{"compound": "a (001) superlattice of rutile TiO2 and SiO2", "system": "1 and 1 cation planes in turn, stress-free, space group Cmmm, the ideal rutile cell's axes a ≤ b, single domain at 0 K and fixed strain", "method": "r2SCAN+rVV10 with PBEsol's Born charges and ε∞", "remark": "this method missed its lab check; functionals disagree over twofold along one direction; undoped rutile TiO2 comes out much too soft", "smallest principal static dielectric constant εs,min": 19.1, "principal static dielectric constant ε2 (ε1 ≤ ε2 ≤ ε3)": 33.5, "largest principal zero-frequency dielectric constant": 125}